First-principles data

compound & system & method & remark & result \\
\hline
displacement of 3 H$_{2}$O from [Hg(H$_{2}$O)$_{6}$]²⁺(aq) by C$_{6}$H$_{4}$N$_{3}$⁻(aq) to form [Hg(C$_{6}$H$_{5}$N$_{3}$)(OH)(H$_{2}$O)$_{2}$]⁺(aq) & ligand, in any protonation state: benzotriazole & r2SCAN-D4/SMD//B3LYP-D4 with no outer waters & the same calculation in ωB97M-V/SMD missed its lab check; the method's mean absolute error on like measurements is 8.8 log units & common logarithm of the equilibrium binding constant at 25 °C 18.7 \\
ZB GaN containing 58.3% scandium (cation basis) & 0 GPa, Sc$_{28}$Ga$_{20}$N$_{48}$ quasirandom supercell, single configuration & LDA & - & lattice parameter a 4.659 Å \\
clean Co(0001) & bis(cyclopentadienyl)cobalt adsorbed on a full inhibitor layer of (dimethylamino)trimethylsilane (bound by SiMe3(NMe2) → SiC5H14N* + ½ H2; 2.0 per nm²), lateral cell area 1.47 nm², under 10 Pa of gas & transition-state theory on r2SCAN+rVV10 & not checked against measurements; with estimated vibrations & log10(equilibrium coverage) of the molecularly adsorbed species at 250 °C, as a fraction of sites and with reactions neglected -6.5 \\
methylated a-SiO$_{2}$ (SiOCH model) with 2.8 Si-CH$_{3}$ and 1.4 OH per nm² & acetic acid adsorbed, lateral cell area 1.45 nm², under 10 Pa of gas & transition-state theory on rev-vdW-DF2//r2SCAN+rVV10 & not checked against measurements; a lower, reacted state exists; one patch of a glass that a learned potential made; the slab may have a lower form & log10(equilibrium coverage) of the molecularly adsorbed species at 250 °C, as a fraction of sites and with reactions neglected -6.0 \\